Simulation summary

[DFT (PBE)] Cd2 S3 Se3 Zn4 (space group #8): electron effective mass m* = 0.11 m0
[DFT (LDA)] Cd2 Mg1 Te4 Zn1 (space group #82): electron effective mass m* = 0.09 m0